Simulation summary

Task: estimate the ωB97M-V/SMD//B3LYP-D4 with no outer waters result for the aqueous [Fe(C₆H₁₅NO₃)(H₂O)₅]³⁺ ion (octahedral, sextet, ligand bound by 1 alcohol O, protonated at alcohol O ×2 and amine N; ligand, in any protonation state: triethanolamine).
Answer: Wiberg index of the Fe–O_alc bond to the ligand 0.73, lowest Fe–H2O bond order (Wiberg) 0.16 and largest Fe–water Wiberg bond order 0.25